First-principles data

(001)-oriented polar orthorhombic Hf0.5Zr0.5O2 (space group Pca2_1) between short-circuited titanium-terminated TiN(111) electrodes, abrupt-interface monodomain model, ordered alloy 8 cation planes thick, TiN (rock salt) epitaxially strained to the film, P vs. cubic fluorite, added H coverage of 1/2 per outermost cation at the upper interface, P toward the lower interface | LDA on r2SCAN+rVV10 geometries (remark: not checked against measurements; the film became distorted at an interface) | out-of-plane electric field E_z inside the film (negative if antiparallel to P) -3.0 MV/cm